Simulation summary

PBEsol predicts that an ordered alloy with Nb on 1 of 16 Cu sites in Cu in Fm-3m (neutral Cu15Nb cell of symmetry Im-3m) has a lattice constant a_avg expressed for the parent unit cell of 3.614 Å. r²SCAN+rVV10 gives HBr adsorbed on fluorinated monoclinic ZrO2(001), with 7.5 bridging F per nm² (coverage 0.93 per nm², intact) (remark: at best metastable, as a reacted form is lower in r2SCAN+rVV10) an adsorption-induced deformation energy of the surface of 0.07 eV, a molecular deformation energy on adsorption of 0.00 eV, an interaction energy of adsorbate and substrate frozen in their adsorbed geometries of -0.65 eV, a nonlocal correlation contribution to the adsorption energy (dispersion) of -0.18 eV, a change in zero-point energy upon adsorption of 0.04 eV and a highest harmonic wavenumber of the adsorbate of 2549 1/cm. RPBE predicts that a Ga dangling bond back-bonded to three N atoms near the HfO₂/GaN(0001) interface (0.7 Å into the GaN from interface 1, the Ga face, (0001), of GaN against HfO2, total charge 0, reaction: Ga-H + H2O → Ga-OH + H2) (remark: one path at one site in one model; not checked against measurements) has an Ea (forward) of 1.13 eV, a reverse activation energy of 1.10 eV and an energy difference between final and initial states, E_f − Ei of 0.03 eV. HSE06 gives a Co-on-Hf substitution in zircon-type HfO₄Si (charge -1, spin 2, about C2v symmetry, nucleus: Si with 4 O at 1.61 to 1.62 Å, 2.79 Å from the atom with the most spin) (remark: the isotropic part lacks core polarization) a ²⁹Si isotropic hyperfine coupling constant of 2.90 MHz and an anisotropic part b of the silicon-29 hyperfine interaction (where A∥ = a + 2b) of -0.57 MHz. r²SCAN gives B trapped at a vacancy of Ti in Ti2CN in I41/amd (B next to 1 N and 2 C) a nearest B–N separation of 1.52 Å, a nearest B–C separation of 1.61 Å and a B offset from the closest perfect-lattice Ti position (a vacancy) of 0.97 Å. HSE06 predicts that a Mg-on-Al substitution next to a Zr-on-Al substitution in sapphire (Al₂O₃) (charge -1, spin 1/2, about C1 symmetry, nucleus: Zr with 6 O at 1.97 to 2.21 Å, part of the defect and with the most spin) has a site spin magnetisation (Voronoi-cell integration) of 0.702 electrons, a spin-up minus spin-down s occupation in the atom's PAW sphere of 0.061 electrons, a spin-up minus spin-down p occupation in the atom's PAW sphere of -0.002 electrons, an atomic d spin population ρd (PAW sphere) of 0.556 electrons and a f-electron spin density integrated over the atomic PAW sphere of 0.001 electrons. HSE06 gives nitrogen interstitial near the heterointerface of an amorphous HfO₂ film on amorphous In₃GaZn₂O₈ (0.6 Å into the amorphous In3GaZn2O8 from interface 2, bonded to 2 O at charge +3, bonded to 2 Hf + 1 In + 1 O at charge -1) (remark: one site in one model; the glass itself may hold the carrier; includes a wider rearrangement of the stack; not converged with the cell's size; this method missed its lab check; includes rebonding) an E − EV of amorphous In₃GaZn₂O₈ for the vertical +3 → +2 transition of 3.21 eV, an E_relax after vertical transition (+3 → +2) of 1.78 eV and a mass-weighted structural difference between the equilibrium geometries in charge states +3 and +2 of 36.9 amu^½ Å. rev-vdW-DF2 gives cleavage of AlH(CH₃)₂* into Al(CH₃)₂* + H* on an Al₃Ti(110) slab terminated by Al and pre-covered by 3.6 CH₃CH(CH₃)O per nm² (slab area 1.4 × 10⁻¹⁴ cm² per cell) (remark: this method missed its lab check on clean surfaces' barriers; the layer rearranges into a higher form than its reference, and a lower one may exist; the barrier may be too low, as DFT didn't follow the whole path; it binds differently on the clean surface) a TS energy shift, covered minus clean surface, gas-referenced of 1.19 eV. vdW-DF2 predicts that TDMAH adsorbed on clean Nb(110) (molecular adsorption, coverage 0.81 nm⁻²) has a closest bonding distance of adsorbate N to surface Nb of 2.41 Å. rev-vdW-DF2 gives a Na monomer on bare RuAl(110) (remark: the same calculation in r2SCAN+rVV10 missed its lab check on metal adatoms) an adatom adsorption energy, E_ads = E(slab+atom) − E(slab) − E(atom) of -2.086 eV. HISS gives an oxygen–zirconium divacancy in ordered Hf₀.₅Zr₀.₅O₂ in Pc (O site, CN = 2 Hf + 2 Zr, ⟨d⟩ = 2.19 Å, M = 0 μB (q = +2) and 1 μB (q = +1), metastable geometry for q = +1) (remark: a lower electronic state was found; one vibration describes it poorly; such values missed their lab check) a Huang–Rhys factor for lattice relaxation after the charge-state change +1 → +2, evaluated in charge state +2 of 36, a ħω_eff, charge state q = +2, along the +2/+1 configuration coordinate of 89 meV and a ħω_eff, charge state q = +1, along the +2/+1 configuration coordinate of 33 meV. LAK on r²SCAN geometries gives an O atom (bonded to 1 Ga and 2 Zn at 1.83 to 1.98 Å) in gallium zinc oxide (amorphous, 1 Ga per 1 Zn) (no defects, quench #3) (remark: such values missed their lab check; a learned potential made the glass) a C_Q(¹⁷O) of 3.04 MHz.